Simulation summary

DFT (r2SCAN) gives the (110) MoPt<sub>8</sub> surface (I4/mmm) (11.8 Å film) a surface energy σ of 1.80 J m⁻².